Computed values

DFT (PBEsol) gives a substitutional Zn impurity at the Si site (Zn_Si) in 3C-SiC (charge -2) an on-site IFC of Zn (isotropic) of 12.6 eV/Å².